Cu2HfSe2S (space group P21/m); DFT (LDA) (remark: doubtful: it includes the strain energy of another functional's geometry); ΔH_mix relative to Cu2HfS3 (P21/m) and Cu2HfSe3 (P21/m): -10.95 meV per atom